DFT results

compound & space group & case & method & calculated gap between filled and empty levels [eV] \\
\hline
Mg$_3$Pb$_4$S$_7$ & R-3m & neutral S vacancy defect (v$_\text{S}$) (site 4 of 4), supercell of 42 atoms & DFT-r2SCAN & 0.000 \\